{"formula": "magnesium-doped o-HfO₂ (Pbcn), dopant content 3.12% of cation sites, compensating oxygen-vacancy content 1.56% of oxygen sites", "case": "εxx = εyy = -3% referred to the polar phase's (001) plane, this phase's own lowest-energy orientation, one SQS realization, Hf₃₁MgO₆₃", "xc": "r²SCAN+rVV10", "effective number of nearest neighbors of Mg": 4.9, "mean interatomic distance from Mg to its bonded neighbors [Å]": 2.013, "effective number of nearest neighbors of Hf": 5.7, "mean interatomic distance from Hf to its bonded neighbors [Å]": 2.064, "effective number of nearest neighbors of O": 2.9, "mean interatomic distance from O to its bonded neighbors [Å]": 2.063}